DFT results

With r2SCAN, with a core hole, we obtain for ThPdIn (P$\bar{6}$2m) (element: Pd) a mean E$_{B}$(Pd 3d5/2) with the core hole included of 336.92 eV and a span of 3d5/2 XPS binding energies over all palladium sites of 0.22 eV.